First-principles data

Experiment gives CdSe (P63mc) a band gap of 1.74 eV (hexagonal).
Task: estimate the vdW-DF-C09 result for wurtzite CdSe.
Answer: computed minimum direct energy gap 0.692 eV